Crystal & Symmetry & Case & Functional & Result \\
\hline
caesium dihydrogen phosphate & P2$_{1}$/m & (001) plane strained biaxially by +1.5% & revPBE+D3(BJ) & calculated min. direct gap 5.410 eV \\
Cd$_{4}$Hg$_{2}$SSe$_{5}$ & P3m1 & (11$\bar{2}$0) plane strained biaxially by -0.8% & DFT (PBE) & (11$\bar{2}$0) out-of-plane strain 0.899 % \\